We ran HSE06+D3 on lutetium fluoride (space group R-3) and found that its formation energy is -4.05 eV/atom. When LuF3 (orthorhombic, Pnma) is measured, the formation enthalpy is -1680 kJ/mol, or -4.353 eV/atom (298 K).
We ran HSE06 on Cs2AuSb (space group Cmcm) and found that its formation energy is -0.56 eV/atom.
When Mg2PtCd2 (space group Pn-3m) is calculated with r2SCAN, the formation energy is -0.34 eV/atom.
When PaNiGa (space group P-62m) is calculated with r2SCAN, the formation energy is -0.53 eV/atom.
We ran r2SCAN on cubic RbPbBr3 (space group Pm-3m) and found that its formation energy is -1.41 eV/atom.
We ran r2SCAN on Pd5PbTe2 (space group I4/mmm) and found that its formation energy is -0.35 eV/atom.
We ran r2SCAN+rVV10 on Cs2Cr3P3 (space group Amm2) and found that its formation energy is -0.49 eV/atom.
We ran r2SCAN+U on Rb2CrF6 (space group P-3m1) and found that its formation energy is -2.98 eV/atom.
When YNiAl2 (space group Cmcm) is calculated with r2SCAN, the formation energy is -0.68 eV/atom.
When BaOs2O6 (space group P-31m) is calculated with r2SCAN, the formation energy is -1.67 eV/atom.
When NiPdF4 (space group P-421m) is calculated with r2SCAN+U, the formation energy is -1.85 eV/atom.
We ran PBE on VB3 (space group R-3m) and found that its formation energy is -0.51 eV/atom.
When HfRuGe (space group Pnma) (non-spin-polarized) is calculated with r2SCAN, the formation energy is -0.76 eV/atom.
We ran r2SCAN on MnCoRuSi (space group F-43m) and found that its formation energy is -0.46 eV/atom.
We ran r2SCAN on ZrSb (space group P63/mmc) (non-spin-polarized) and found that its formation energy is -0.80 eV/atom.
When LiAl3P2S2 (space group F-43m) is calculated with r2SCAN, the formation energy is -0.93 eV/atom.
We ran r2SCAN on YCo4Ni (space group P63/mmc) and found that its formation energy is -0.11 eV/atom.
We ran r2SCAN+D4 on Bi2Ge2As2Se3 (space group P-3m1) and found that its formation energy is -0.21 eV/atom.
When Sm2Tc2O7 (space group Fd-3m) is calculated with r2SCAN, the formation energy is -2.71 eV/atom.
We ran r2SCAN+U on Ba3MnO4 (space group P-1) and found that its formation energy is -2.61 eV/atom.
We ran PBE on Ho9Tl7 (space group I-42m) and found that its formation energy is -0.29 eV/atom.
When HfNb2B2C (space group Cmmm) is calculated with r2SCAN, the formation energy is -0.85 eV/atom.
We ran r2SCAN+rVV10 on Ba2AgBSe4 (space group C222) and found that its formation energy is -1.15 eV/atom.
When Cu3Ir4O12 (space group Im-3) is calculated with r2SCAN, the formation energy is -0.79 eV/atom.